Y2Be2SiO7 in P-421m; diffusion Monte Carlo on cohesion (with LDA's fixed nodes); atomisation energy per atom calculated with diffusion QMC: 6.84 eV/atom
Cs$_{8}$TeSe$_{3}$ in I4/mmm, No. 139; diffusion Monte Carlo on cohesion (with LDA's fixed nodes); atomisation energy per atom calculated with diffusion QMC: 2.67 eV/atom
SiI4 in I-42m; diffusion Monte Carlo on cohesion (with LDA's fixed nodes); atomisation energy per atom calculated with diffusion QMC: 2.41 eV/atom; vs experiment: SiI4 (Pa-3): cohesive energy 2.18 eV per atom (heats of formation)
Mg$_{2}$Si$_{5}$N$_{8}$ in Cc, No. 9; diffusion Monte Carlo on cohesion (with LDA's fixed nodes); atomisation energy per atom calculated with diffusion QMC: 5.62 eV/atom
MgB2O4 in P21/c; diffusion Monte Carlo on cohesion (with LDA's fixed nodes); atomisation energy per atom calculated with diffusion QMC: 6.30 eV/atom
antimony nitride (SbN) in Pca2$_{1}$, No. 29; diffusion Monte Carlo on cohesion (with LDA's fixed nodes); atomisation energy per atom calculated with diffusion QMC: 3.42 eV/atom
LiSbF6 in R-3; diffusion Monte Carlo on cohesion (with LDA's fixed nodes); atomisation energy per atom calculated with diffusion QMC: 3.99 eV/atom
BaBe$_{5}$P$_{4}$ in P$\bar{1}$, No. 2; diffusion Monte Carlo on cohesion (with LDA's fixed nodes); atomisation energy per atom calculated with diffusion QMC: 3.73 eV/atom